DFT results

Calculations on Ti(CH3NCH2)(N(CH3)2)2Cp adsorbed on Si-terminated C54-TiSi2(111) with rev-vdW-DF2 yield a shortest C–Si bond length between adsorbate and surface of 1.99 angstrom, a shortest N–Si bond length between adsorbate and surface of 1.97 angstrom, a maximum Ti-N bond length within the adsorbate of 2.25 angstrom, a maximum C-N bond length within the adsorbate of 1.49 angstrom, a maximum Ti-C bond length within the adsorbate of 2.40 angstrom and a maximum C-C bond length within the adsorbate of 1.42 angstrom.

Calculations on the breaking of the silicon-silicon bond in SiH₂(OH)-Si(SiH₃)₃ (a molecular model of silicon) by HF under aqueous conditions (3 additional explicit water molecules, 1 M etchant, associative mechanism) with r²SCAN-D4/SMD//B3LYP-D4 (remark: this method missed its lab check; in ωB97M-V/SMD it lies below a neighboring minimum, so is no barrier from that side) yield a ΔG‡ for H transfer via TS3 measured from the separated reactants at 25 °C of 30.3 kJ mol⁻¹.

Calculations on a Zn atom (bonded to 4 O; 3.95 Å from the defect) at interstitial H (charge -1; as a hydroxyl; nearest metals Zn at 2.4 Å, Ga at 2.6 Å, In at 2.6 Å, In at 2.9 Å and Zn at 3.2 Å) in amorphous InGaZnO4 with r2SCAN (remark: not checked against measurements; a learned potential made the glass; it may ionize in a larger cell; metals trap two of the electrons, and in HSE06 such forms are almost never as stable as charge +1; includes a lasting rearrangement of the glass; without the cell's charged background, about 0.2 eV higher per unit of positive charge; with the core hole its sign may differ) yield a Zn 1s binding energy shift in the initial-state approximation, relative to the Zn mean in the pristine film of -0.30 eV and a defect-induced initial-state shift in the Zn 1s binding energy of the same atom of -0.15 eV.

Calculations on the gas-phase dissociation Ta(NtBu)H → TaH + NtBu with B2GP-PLYP-D3(BJ)//ωB97X-D3(BJ) (remark: not checked against measurements; a ground state's spin is unsure; lacks the spin-orbit correction) yield a BDE at 0 K of 6.47 eV.

Calculations on wurtzite GaN alloyed with Gd at 16.7% of the cation sites ((0001) monodomain film, in-plane biaxial strain 0%, a single quasi-random Ga₄₀Gd₈N₄₈ configuration) with PBEsol (remark: not checked against measurements) yield a piezoelectric coefficient e33 of 1.20 C/m², a piezoelectric coefficient e31 of -0.54 C/m², a piezoelectric coefficient e15 of -0.33 C/m² and an e31,f of -1.02 C/m².

With rev-vdW-DF2, we obtain for RuO(OH) adsorbed on Ru/Si-terminated CsCl-type RuSi(110) a net Bader charge of the adsorbate of -1.05 e, a work function change upon adsorption at one adsorbate per 0.97 nm² of -0.08 eV and a wavenumber of the stiffest harmonic adsorbate mode of 3611 cm^-1.

With r²SCAN on r²SCAN+rVV10 geometries, we obtain for reacted atomic O (turned into HO2 (with OH from the slab, on Si)) on SiO₂(0001) (α-quartz, 9.7 geminal silanols/nm²) (adsorbate coverage of 0.70 per nm²) (remark: other products may be lower) an adsorbate-induced vacuum level shift relative to the adsorbate-free surface of 0.10 eV.

With binary-encounter-Bethe (BEB) theory on Hartree-Fock orbitals with an ωB97M-V threshold, we obtain for gaseous HfCp2Br (name: bromobis(cyclopentadienyl)hafnium) (remark: not checked against measurements; Hartree-Fock's electronic state may differ from DFT's) a peak electron-impact total ionization cross section (TICS) of 30.0 Å² and an electron energy at which the ionization cross section peaks of 70 eV.

With HSE06-D3(BJ) on r²SCAN+rVV10 geometries, we obtain for a bilayer of α-In2Se3 (fourfold side down) in AbBcA BcCaB stacking (stacking listed bottom to top, anions in uppercase) (remark: not checked against measurements; a layer's own planes slip at some shifts, so it may keep its form only by symmetry) an electrostatic potential step Δφ across the slab (vacuum above minus below) of -2768.2 mV.

With r²SCAN+rVV10//rev-vdW-DF2, we obtain for H adatom on the Ru(0001) surface with an initial CH₂CHCHCH₂ areal density of 2.0 nm⁻² (1.02 nm² surface supercell) (remark: the same calculation in rev-vdW-DF2 missed its lab check on clean surfaces) a formation energy E_f with respect to gaseous H₂ of -0.65 eV and a change in adsorption energy relative to the clean surface (positive = weaker binding) of 0.08 eV.

Calculations on the (111) ISF in copper in Fm3̄m, #225 (εzz = +3% (z ∥ plane normal), enthalpy at the corresponding fixed σzz) with RPBE on r²SCAN geometries (remark: not checked against measurements) yield a planar fault energy of 29.3 mJ/m².

With rev-vdW-DF2//r²SCAN+rVV10, we obtain for the reaction 1/2 H2(g) → H(surface) on Si(111), with one H on each top Si atom, after adsorbing 6.9 H per nm² (1.15 nm² cell) (remark: r2SCAN+rVV10 missed its lab check on metals; a rebuilt layer, which a real surface needn't reach) a mean reaction energy between zero coverage and this coverage of 0.14 eV and an average ΔE of reaction over the coverage range from 5.2 per nm² to the present coverage of 0.24 eV.

Calculations on the reaction C4H7O2* + H2 → nPrCOOH + H* at a full inhibitor layer of butanoic acid (bound by nPrCOOH + NH2* → C4H7O2* + NH3; 4.3 per nm²) on a-Si₃N₄ with 4.3 NH₂/nm² and 4.3 NH/nm² (1.16 nm² surface unit cell) with HSE06-D3(BJ)//r²SCAN+rVV10 (remark: r2SCAN+rVV10 missed its lab check on layers' densities and losses; its edge-sharing tetrahedra may be unusually reactive; one patch of a glass that a learned potential made; the slab has a lower form) yield a barrier height measured from the adsorbed state of 1.85 eV, an apparent barrier (transition state vs. separated reactants) of 1.74 eV, an adsorbed-product state energy with respect to the isolated reactants of 0.22 eV, a net reaction energy with reactants and products at infinite separation of 1.02 eV and a desorption energy E_des of the gas-phase product of 0.80 eV.

Calculations on a Si atom (bonded to 2 O at 1.63 to 1.64 Å and 2 N at 1.79 Å; 2.8 Å into the amorphous SiO2 from the interface) in a stack of crystalline Si(001) with a nitrided SiO₂ overlayer with PBEsol ΔSCF on HSE06 geometries (remark: atoms' shifts narrowly missed their lab check; one small model of the interface; the frozen core made Si's shifts 12% too large in test molecules; includes this model's interface dipole) yield a ΔEB(Si 2p) referenced to the average line position inside the silicon of 3.56 eV, an initial-state Si 2p core-level shift with respect to the average line position in the Si interior of 1.89 eV and a core-hole screening contribution to the Si 2p shift with respect to the average line inside the elemental silicon of 1.67 eV.

With LDA, we obtain for polar orthorhombic (Pca21) Hf₀.₅Zr₀.₅O₂ with Y on 6.25% of the cation sites and compensating vacancies on 1.56% of the O sites (Hf₁₅Zr₁₅Y₂O₆₃ SQS (one configuration), (111) film, in-plane strain 0% biaxial, single domain, long axis labelled 1, polarization axis labelled 3 with its sense taken from the fluorite parent) (remark: not checked against measurements) an effective thin-film piezoelectric coefficient d33,f (substrate-clamped, along the surface normal) of -1.50 pm/V.

With r²SCAN+rVV10, we obtain for a 2-atom Al cluster on bare WC(0001), ending in W (lowest form found, unreacted with the surface) (remark: this method missed its lab check) a binding energy per atom relative to isolated adatoms (positive = bound) of 0.50 eV, an energy to remove one atom from the cluster as an isolated adatom of 1.01 eV, a formation energy per atom relative to the bulk metal of -0.16 eV and an energy released per atom on forming the adsorbed cluster from free gas-phase atoms (positive if exothermic) of 3.90 eV.

With PBEsol, we obtain for Dy-doped antipolar orthorhombic Pbca Hf₀.₅Zr₀.₅O₂ with 12.5% Dy on the cation sites and 3.12% charge-compensating O vacancies on the O sites (zero pressure, one Hf₁₄Zr₁₄Dy₄O₆₂ SQS) (remark: not checked against measurements) a min(apc, bpc, cpc) of 5.058 angstrom, an intermediate pseudo-cubic cell parameter of 5.120 angstrom and a longest pseudocubic lattice constant of 5.253 angstrom.

With PBE0-D3(BJ)/SMD//B3LYP-D4 with no outer waters and a literature proton hydration energy, we obtain for the dissociation of aqueous [Fe(C₆H₅N₃)(H₂O)₅]²⁺ into [Fe(C₆H₄N₃)(H₂O)₅]⁺ and H⁺ (ligand, in any protonation state: benzotriazole) (remark: the same calculation in ωB97M-V/SMD missed its lab check; the method's mean absolute error on like measurements is 4.1 log units) a pK_a at 25 °C of 7.0.

With r2SCAN, we obtain for Cl_O in amorphous In-Ga-Zn-O (In:Ga:Zn = 2:1:2) (charge -1, as a chloride ion, with two electrons trapped near it, with Cl bonded to Zn at 2.52 Å, In at 2.60 Å) (remark: a learned potential made the glass; in a larger cell the conduction band may take its electrons; the ion has left its site, so it's more like an interstitial near a neutral vacancy) a maximum harmonic wavenumber ν̃_max of the defect atoms, host held fixed of 232 cm^-1 and a Bader charge of that Cl of -0.70 e.

With ωB97M-V/SMD//B3LYP-D4, we obtain for the intermediate in the aqueous oxidation of the Si-H bond of SiH-H on an edge of a ten-atom cage cut from silicon and capped with H, as on a (100) face (a cluster model of silicon) by peracetic acid (3 further explicit waters, etchant at 1 mol/L, multistep oxidation; at this point: adduct) a Wiberg bond order (WBO) of the silicon–hydrogen bond to the leaving group of 0.91, an intrinsic atomic orbital (IAO) charge on the Si center of 0.47 e, a net atomic charge of the leaving H from IAO population analysis of -0.15 e and a Wiberg bond index of the newly formed Si–O bond of 0.29.

Calculations on the aqueous conversion of [TiO(C4H6O6)(H2O)4]²⁺ (distorted octahedral, singlet, ligand bound by 1 carboxyl O, protonated at alcohol O ×2 and carboxyl O ×2) to [TiO(C4H6O6)(H2O)3]²⁺ (octahedral, singlet, ligand bound by 1 alcohol OH and 1 carboxyl O, protonated at alcohol O, carboxyl O ×2 and coordinated alcohol O) (balanced by liquid water; ligand, in any protonation state: L-tartrate) with PBE0-D3(BJ)/SMD//B3LYP-D4 with no outer waters (remark: not checked against measurements) yield a standard ΔG at 25 °C of -5.2 kJ mol⁻¹.

With r²SCAN with semicore states, we obtain for an In atom (bonded to 4 O at 2.03 to 2.10 Å) in amorphous InGaZnO_x (In/Ga/Zn molar ratio 10/1/1) (no defects, quench #3) (remark: such values missed their lab check, which had only other elements; a learned potential made the glass) an indium-115 quadrupolar coupling C_Q of 116 MHz.

Calculations on SiH₂Cl⁺ formation from gas-phase SiH₂FCl (e⁻ + SiH₂FCl → SiH₂Cl⁺ + F + 2e⁻) with ωB97M-V//ωB97X-D3(BJ) (remark: not checked against measurements) yield a reaction threshold energy from thermochemistry at 0 K of 14.36 eV.

With DD-PBE0, we obtain for self-trapped holes (a peroxide at charge +2) in amorphous In-Zn oxide (In:Zn = 1:3) (on atoms within a few Å of an O site at the top of the valence band, originally bonded to Zn at 1.91 Å, Zn at 1.93 Å, Zn at 1.97 Å, Zn at 2.18 Å, Fermi level at the conduction band minimum, against the perfect film) (remark: a learned potential made the glass; not checked against measurements, and a related check on crystals missed; one site in one model) an energy required to form the defect in charge state +2 of 2.91 eV.